Compound & Symmetry & System & Method & Remark & Result \\
\hline
cleavage of the Ge–O bond in Ge(OH)3-OH by aqueous HF & - & 3 added explicit waters, c(etchant) = 1 mol/L, along the associative path & PBE0-D3(BJ)/SMD//B3LYP-D4 & this method missed its lab check & ΔGRC relative to isolated reactants (T = 25 °C) 11.3 kJ/mol; free energy of intermediate 2 (an adduct) with respect to the isolated reactants at 25 °C 6.6 kJ/mol; Gibbs free energy of the product complex relative to the separated reactants at 25 °C 6.9 kJ/mol \\
hydroxylated hexagonal La2O3(0001), with 10.0 OH per nm² & - & band of the symmetric Si-C stretch of CH3 bonded to Si (one mode per cell) at the reacting site after the step O-H* + SiMe3(NMe2) → O-SiMe3* + HNMe2, 1.2 nm² cell & r2SCAN+rVV10 & not checked against measurements; one of several forms of this termination; the product may have lower forms & out-of-plane IR intensity per cell 0.1 km/mol \\
SiO2 (amorphous, F coverage 4.1 nm⁻²) & - & etch step (*O)2SiF2 + CHF3(g) → (*O)SiF3 + *OCHF2 (CHF3 breaking the Si-O back bond; once the site has reacted with 1 HF), Si site with initial bond lengths Si-F 1.56, 1.57 Å and Si-O 1.60, 1.60 Å, breaking the 1.60 Å bond, 1.45 nm² cell & r2SCAN+rVV10 & one patch of a glass that a learned potential made; one site of one small amorphous model; the surface is metastable, as it has a lower form & Si-F distance at the transition state (a bond that the reaction forms) 1.67 Å; O-C distance at the transition state (a bond that the reaction forms) 2.33 Å; fluorine–carbon separation in the transition state for the bond that breaks 2.39 angstrom; silicon–oxygen separation in the transition state for the bond that breaks 1.74 angstrom \\
gaseous AsCl2(OiPr) & - & name: dichloro(isopropoxy)arsine & binary-encounter-Bethe (BEB) theory on G0W0 levels//ωB97X-D3(BJ) & not checked against measurements & total ionisation cross section σ_ion for 100 eV electrons 19.9 Å²; total ionisation cross section σ_ion for 200 eV electrons 15.6 Å²; total ionisation cross section σ_ion for 500 eV electrons 9.07 Å²; total ionisation cross section σ_ion for 1000 eV electrons 5.47 Å² \\
B3-type GaN with cation-site occupancies of 33.3% Ca and 16.7% Nb & - & cell and ions relaxed to zero stress, single Ga24Ca16Nb8N48 SQS cell & DFT-r2SCAN & the same calculation in HSE06 missed its lab check & calculated band gap (counting any defect levels) 1.1 eV \\
AlN(10-10) with 1 ML OH atop surface Al and 1 ML H atop surface N (one per site) & - & band of the symmetric C-H stretch of CH3 bonded to N (5 modes per cell) at the reacting site after the step O-H* + Hf(NMe2)4 → O-Hf(NMe2)3* + HNMe2, lateral cell size 0.9 nm² & DFT-PBEsol & not checked against measurements; the product may have lower forms & out-of-plane IR intensity per cell 50 km/mol \\
AlCTi2 & P63/mmc & interstitial gold atom (Au(i)) & DFT-r2SCAN & not checked against measurements & solution energy of Au relative to bulk Au 0.11 eV \\
Ni at the (221)[1-10] Σ9 STGB of bcc Mo & - & solute in place of Mo, solute density per area 3.36 nm⁻² & PBEsol + Landauer transport & the same calculation in r2SCAN missed its lab check on pure metals' clean boundaries; may not be converged & impurity-induced excess boundary resistance (resistance × area) 0.053 fΩ m²; specific resistance 0.899 fΩ m²; average probability of electron reflection 52.7 %; specific Landauer conductance (per unit area) 0.5855 ×10¹⁵ S/m² \\